DFT results

## Cd₂Sc₂InGaO₈ in C2/m, no. 12, -2% biaxial strain in the (010) plane
DFT (PBE) results
average electron effective mass: 0.26 m0

## LiSrZrNbO₆ in F4̄3m, no. 216
LAK results
average electron effective mass: 0.54 m0